DFT results

AuCuFe2O4 [P-6m2], +2.4% biaxial strain in the (0001) plane / HSE06 / net moment 1.25 μB per atom
FeRhPt [I4mm] / r2SCAN (remark: not the ground state) / net moment 1.50 μB per atom
orthorhombic Ni2Co3Fe3 [Immm] / TASK / net moment 1.95 μB per atom
hexagonal SnMn3 [P6_3/mmc] / LDA / net moment 1.08 μB per atom